Simulation summary

Formula	Symmetry	Case	Method	Remark	Result
HfTiTe4	P2/m	at 3 GPa	r2SCAN+D3(BJ)	-	distance from Ti to its farthest first-shell neighbor 2.771 Å; volume strain ε_V -7.723 %
Ti2W	I4/mmm	+3% equibiaxial strain in (001)	SevenNet-0 (machine-learned potential)	without LO-TO splitting	maximum zone-center phonon frequency (no LO-TO splitting) 248 cm-1
RuPt3Ni2	P3m1	lattice fixed to that of RuCo3Ni2	vdW-DF-cx	-	total magnetic moment per atom 0.2 Bohr magnetons per atom
Al3PAs2	I4/mmm	-	DFT (r2SCAN)	-	crystal density 4.149 g/cm3; mean nearest-neighbour (NN) spacing 2.548 Å; unit cell dimension a 3.667 Å; lattice parameter c 15.58 Å; average Al-site bond length (6 nearest neighbors) 2.595 Å
IrCuGaAl	Cmme	-	PET-OMat-S (machine-learned potential)	-	G_H 80.47 GPa; Hill-averaged Young's modulus 208.4 GPa; Poisson's ratio (Voigt–Reuss–Hill average) 0.295; polycrystalline longitudinal elastic wave velocity v_l 5.103 km s⁻¹; transverse elastic wave velocity in the polycrystal 2.753 km s⁻¹; elastic-constant Debye temperature T_D 381.6 K
HfSnS2Se2	P-3m1	-1% equibiaxial strain in (0001)	rev-vdW-DF2	-	strain energy E_s 2.230 meV per atom; mean in-plane normal stress in the tension-positive convention -1.387 GPa
Ca4Zr3O10	I4/mmm	-	DFT (r2SCAN)	-	atomic volume 14 Å³ per atom
TiSi2C3	P6_3mc	+1% uniaxial deformation along [0001]	DFT (PBEsol)	-	atomic volume 11 Å³ per atom
CuS	P6_3mc	-	DFT-LDA	-	density of states N(E) averaged over approximately E_F ± 0.4 eV 0.729 states/eV per atom
ordered Mg0.25Hg0.25Zn0.5Te	I-4	-	DD-r2SCANH	-	calculated minimum direct band gap 1.920 eV
MgLu2SiO6	I4/m	-	DFT (PBEsol)	-	CBM effective mass 0.73 m0
BaFe2C2	I4/mmm	-	SOGGA	-	elastic stiffness constant C33 181.4 GPa; elastic stiffness constant C44 39.77 GPa; Poisson's ratio (Voigt–Reuss–Hill average) 0.271; polycrystalline longitudinal elastic wave velocity v_l 5.827 km s⁻¹; transverse elastic wave velocity in the polycrystal 3.265 km s⁻¹; elastic-constant Debye temperature T_D 456.3 K
tetragonal Cu2CdGeSe4	-	-	AM05	-	atomic volume 24 Å³ per atom
NdInOSe2	P4/nmm	-	DFT (PBEsol)	-	formation energy -1.7 eV/atom
dolomite-type SrMgC2O6	-	+1% equibiaxial strain in (0001)	PBEsol+D3(BJ)	-	calculated minimum direct band gap 5.153 eV
Bi4S4I3Cl	Cm	-	PBEsol+D3(BJ)	doubtful: it includes the strain energy of another functional's geometry	formation energy -0.7 eV/atom